tetragonal Ba3Hf2ZrO9 (space group P4/mmm) by HSE06 => net magnetic moment 0.00 μB/atom
tetragonal MnFeRh2Te2 (space group P-4m2) by r2SCAN => net magnetic moment 1.50 μB/atom
monoclinic BePO3F (space group C2/m) by r2SCAN+rVV10 => net magnetic moment 0.00 μB/atom
orthorhombic TiP2 (titanium diphosphide) (space group Pnma) by PBEsol => net magnetic moment 0.00 μB/atom
monoclinic CsScSe2 (space group C2/c) by r2SCAN+rVV10 => net magnetic moment 0.00 μB/atom
hexagonal KFeP (space group P6_3/mmc) by r2SCAN => net magnetic moment 0.00 μB/atom
β-lutetium disilicate by PBE => net magnetic moment 0.00 μB/atom
tetragonal CoCr5S8 (space group I-4m2) by r2SCAN => net magnetic moment 0.93 μB/atom
NaVO3 (space group C2/m) by r2SCAN => net magnetic moment 0.00 μB/atom
tetragonal ZrWIr4 (space group P4/mmm) by r2SCAN => net magnetic moment 0.00 μB/atom
tetragonal Tl2TiCl5 (space group P4/mmm) by r2SCAN+U+rVV10 => net magnetic moment 0.00 μB/atom
rhombohedral Gd2Mg3Au5 (space group R-3m) by PBE => net magnetic moment 0.00 μB/atom